Computed values

compound  symmetry  case  method  remark  result
Ru  P6<sub>3</sub>/mmc, No. 194  substitutional Al-S pair (both on Ru sites), supercell with 96 lattice sites  r²SCAN  not checked against measurements; the interaction reaches far, so further shells and periodic images may matter; only an order of magnitude, with no vibrational entropy  log₁₀ K<sub>eq</sub> for the pairing reaction X + Y ⇌ XY at 100 °C (dilute limit, concentrations normalized per host atom) 4.6; log₁₀ K<sub>eq</sub> for the pairing reaction X + Y ⇌ XY at 400 °C (dilute limit, concentrations normalized per host atom) 2.8
indium zinc oxide (amorphous, 1 In per 2 Zn)  -  O atom (neighbours Zn at 1.96 Å (which has 4 O), Zn at 2.03 Å (4 O), Zn at 2.05 Å (4 O), Zn at 2.24 Å (5 O)), pristine structure from quench run 2, 1 eV line broadening, absolute energy scale set by the measured peak of ZnO  LAK with a full core hole on r2SCAN geometries  not checked against measurements; a learned potential made the glass  O K-edge absorption cross section at the 1st of 3 peaks 1.13 Mb; σ<sub>peak</sub> (O K-edge, 2nd of 3 peaks) 0.68 Mb; O K-edge XANES peak cross-section (peak 3 of 3) 0.43 Mb
pristine NiSi(010) in the Pnma setting with b as the smallest lattice parameter  -  surface Si atom (bonded to 4 Ni and Si, and to N of the adsorbate; 0.2 Å above the adsorbate-free surface's top heavy atom) beside intact adsorbed Ta(NMe2)5, surface concentration Γ = 0.44 nm⁻²  r2SCAN ΔSCF on r2SCAN+rVV10 geometries  its lab check passed, but had no case like this; the thin slab distorts; the surface is metastable, as it has a lower form; at best metastable, as a reacted form is lower  E<sub>B</sub>(Si 2p3/2) (E<sub>F</sub> = 0, calibrated to one experimental line) 99.93 eV; Si 2p3/2 relative binding energy (substrate line set to zero) 0.37 eV; initial-state contribution to the Si 2p3/2 core-level shift relative to the substrate peak 0.34 eV; Si 2p3/2 final-state shift vs. the substrate line 0.03 eV
CH<sub>3</sub>CH<sub>2</sub>OH(ad) → CH<sub>3</sub>CHOH(ad) + H(ad) on Cp/Ir(111) (Cp precoverage 1.9 × 10¹⁴ cm⁻²)  -  surface cell area 1.61 nm²  harmonic transition-state theory on rev-vdW-DF2  this method missed its lab check on clean surfaces' barriers; the layer has a lower arrangement that the search missed; any barrier to entering the layer is left out  log10 of the reactive sticking coefficient at 300 °C, neglecting site blocking by the layer -3.1
the reaction CH* → C* + H* on Al-terminated Ni2Al3(10-11)  -  -  rev-vdW-DF2  this method missed its lab check  activation barrier relative to the adsorbed reactant 1.95 eV
HfO<sub>2</sub>  Pca2<sub>1</sub>, No. 29  carbon–titanium defect pair (C<sub>O</sub>–Ti<sub>Hf</sub>), charge -1, spin 1/2, on the O site with 3 Hf at a mean 2.10 Å, about C1 symmetry, nucleus: O with 4 Hf at 2.13 to 2.25 Å, 2.86 Å from the atom with the most spin  DD-PBE0 on HSE06 geometries  this charge is never the stable one; the electron may be partly the host's own  ¹⁷O isotropic hyperfine coupling constant -9.39 MHz; ¹⁷O anisotropic HFCC A<sub>aniso</sub> (A∥ = A<sub>iso</sub> + 2A_aniso) -3.15 MHz; C<sub>Q</sub>(¹⁷O) -1.21 MHz; spin density integrated over the atom's Voronoi cell 0.023 electrons
Zn/Si co-doped zinc-blende Al<sub>0.67</sub>Sc<sub>0.33</sub>N (4.17% Zn and 4.17% Si, as fractions of cation sites)  -  stress-free, Al<sub>28</sub>Sc<sub>16</sub>Si<sub>2</sub>Zn<sub>2</sub>N<sub>48</sub> SQS supercell, one configuration  r²SCAN  not checked against measurements  energy referenced to the wurtzite polymorph 89.9 meV per formula unit
a-SiO<sub>2</sub> slab with a surface OH concentration of 4.1 per nm²  -  reaction O-H* + O-Pd(acac)* → (O)2Pd* + Hacac (later ligand exchange; following O-H* + Pd(acac)2 → O-Pd(acac)* + Hacac; the grafted Pd is bonded to one O and one OH of the surface), 1.45 nm² supercell  RPBE//r2SCAN+rVV10  not checked against measurements; may be largely strain; one patch of a glass that a learned potential made; the initial surface has a lower form  energy of the separated products relative to the initial state 2.20 eV; ΔE<sub>rxn</sub> to the adsorbed products, prior to product desorption 1.02 eV
AlN  -  zinc–zirconium defect pair (Zn<sub>Al</sub>–Zr<sub>Al</sub>), charge -1, spin 1/2, about Cs symmetry, nucleus: Zn with 4 N at 1.99 to 2.06 Å, part of the defect, 2.87 Å from the atom with the most spin  HSE06  the isotropic part lacks core polarization  a<sub>iso</sub>(⁶⁷Zn) -1.17 MHz; axial hyperfine parameter b(⁶⁷Zn) (where A∥ = a + 2b) -0.81 MHz
zinc-blende GaP  F-43m  Hf on Ga's site, charge 0, spin 1/2, about D2 symmetry, nucleus: Ga with 4 P at 2.35 to 2.37 Å, 3.92 Å from the atom with the most spin, mean of 4 alike  r2SCAN on HSE06 geometries  -  spin density integrated over the atom's Voronoi cell 0.024 electrons
indium zinc oxide (amorphous, 2 In per 1 Zn)  -  In atom (bonded to 5 O; 2.83 Å from the defect) at an O vacancy (charge +2; the missing O was bonded to 3 In and 1 Zn; nearest metals In at 2.3 Å, In at 2.5 Å, In at 2.6 Å, In at 2.8 Å and Zn at 2.9 Å)  LAK on r2SCAN geometries  such values missed their lab check, which had only other elements; a learned potential made the glass; includes a lasting rearrangement of the glass  QCC C_Q for In-115 165 MHz
H interstitial in amorphous In-Ga-Zn-O (In:Ga:Zn = 4:1:1)  -  174-atom cell, configuration 6  DD-PBE0 + transition-state theory with r2SCAN prefactors  a learned potential made the glass; the activation energy is too high, to judge by measurements  log10(D [cm²/s]) (q = +1, T = 100 °C) -21.7; log10(D [cm²/s]) (q = +1, T = 200 °C) -17.0; log10(D [cm²/s]) (q = +1, T = 300 °C) -13.9; log10(D [cm²/s]) (q = +1, T = 400 °C) -11.8
the reaction CH3OH* → CH2OH* + H* on Mo(321) precovered with 1.2 C6H6 per nm²  -  1.67 nm² cell  harmonic transition-state theory on optB88-vdW//rev-vdW-DF2  the same calculation in rev-vdW-DF2 missed its lab check on clean surfaces' barriers; any barrier to entering the layer is left out  log10 of the reactive sticking coefficient at 300 °C, neglecting site blocking by the layer -0.8
the aqueous cleavage of the Si-O bond of Si(OH)3-OC(O)CH3 (a cluster model of deposited SiO2) by acid hydrolysis with H3O⁺  -  3 further explicit waters, etchant at 1 mol/L, associative path  r2SCAN-D4/SMD//B3LYP-D4  this method missed its lab check; probably too high, as the hydronium must stay beside the bond  ΔG‡ at 25 °C (maximum rise in G from the reactants or any prior minimum) 56.2 kJ/mol; base-10 logarithm of the per-bond Eyring rate in s⁻¹ at 25 °C and an etchant concentration of 1 mol L⁻¹ 2.9
the aqueous cleavage of the B-O bond of B(OH)F-OSi(OH)3 (a cluster model of borosilicate glass) by HF with H3PO4  -  3 further explicit waters, etchant at 1 mol/L, its parts already together, a second alternative to the lowest path found, associative path  ωB97M-V/C-PCM//B3LYP-D4  this method missed its lab check  ΔG‡ at 25 °C (maximum rise in G from the reactants or any prior minimum) 47.2 kJ/mol
reaction SiCH3* + H* → CH4* + Si* on Mo/Si-terminated tetragonal MoSi2(110)  -  -  RPBE//rev-vdW-DF2  -  barrier height from the separately adsorbed reactants 2.26 eV